DFT results

- B3 Co1 Mo3 in Cmcm, crystal structure from r²SCAN, cell edges a, b, c in order of increasing length: HSE06 + Boltzmann transport with a constant mean free path (remark: not checked against measurements) Δρ_⊥/ρ_0 (orbital, averaged over three axes, Bλ = 100 T·nm) 4.2 %, Δρ_⊥/ρ_0 (orbital, averaged over three axes, Bλ = 1000 T·nm) 89 %, longitudinal orbital magnetoresistance Δρ/ρ at Bℓ = 100 T nm, averaged over three axes 2.1 %, longitudinal orbital magnetoresistance Δρ/ρ at Bℓ = 1000 T nm, averaged over three axes 32 %
- V_O defect in the interface region of HfO2 on GaN(0001), 2.5 Å into amorphous HfO2 from interface 1 (Ga face, (0001), of GaN), site bonded to 3 Hf: HISS (remark: one site in one model; shallow levels aren't counted; the defect moves or rebonds away from this site; a lower structure may be missing) stable charge state at the VBM of GaN 2 e, thermodynamically stable charge state at E_F = E_CBM in GaN 0.00 e